Within DFT (r2SCAN), the Sc2Se2S (131) surface in C2/m, No. 12 is found to have a surface formation energy of 0.50 J/m^2.
Within DFT (r2SCAN), Ba2PdO3 in Immm is found to have a ρ of 6.78 g/cm3, a ΔE vs. competing phases of -59 meV per atom and a cohesive energy of 4.98 eV per atom.
the Cd2Sn2SbP3 (100) surface in C2, No. 5 was studied in the study of adsorption in HSE06 (starting from r2SCAN+rVV10's structures), where its CO adsorption energy (HSE06) equals -0.14 eV.
Fe4Co5 in I4/mmm, No. 139 was studied in DFT (r2SCAN), where its particle elongation (Gibbs–Wulff construction) equals 1.03, its equilibrium crystal shape (ECS) flatness equals 1, its weighted surface energy of the Wulff shape equals 2.652 J/m^2, its nanoparticle formation energy (size 5 nm) equals 0.092 eV per atom and its particle sphericity from the Wulff construction equals 0.95.
Within r2SCAN+rVV10, PbZr4Se8 in R-3m is found to have a net magnetic moment μ of 0.00 μB per atom.
Within DFT (r2SCAN), Y2Fe2Ga2C in C2/m, No. 12 is found to have a particle elongation (Gibbs–Wulff construction) of 1.05, an equilibrium crystal shape (ECS) flatness of 1.217, a percentage of total facet area from the dominant form in the equilibrium morphology of 24 %, a weighted surface energy of the Wulff shape of 1.45 J/m^2, a nanoparticle formation energy (size 5 nm) of -0.257 eV per atom and a particle sphericity from the Wulff construction of 0.92.
Nb2IrAl3 in P63/mmc, No. 194 was studied in DFT (r2SCAN), where its B0 equals 186 GPa.
Within DFT (r2SCAN), Sc2TaC2 in C2/c, No. 15 is found to have a surface energy of the easiest face's energetically favored termination at the upper limit of the C chemical potential of 1.71 J/m^2 and a C-rich-limit work function ϕ of the energetically favoured termination of the easiest-to-form face of 3.26 eV.
Within DFT (r2SCAN), an Ag interstitial defect (Ag_i) in CuGe12Si16P3 in P1, No. 1 is found to have a V(host + one Ag atom) − V(host) of 21.3 Å3 and a change in total magnetization of the cell upon insertion of one Ag atom of 0.00 μ_B.
Within DFT (r2SCAN), Hf44AgB90 in Cmmm is found to have a formation enthalpy of -1.02 eV per atom.
Within DFT (r2SCAN), the hexagonal TaB2 (11-22) surface is found to have an E_vac − EF of 4.29 eV. In the lab, TaB2 (P6/mmm) shows a work function of 4.09 eV (298 K).
Within DFT (r2SCAN), Hf2NbC3 in P-3m1, No. 164 is found to have an atomic volume of 12.1 Å3/atom.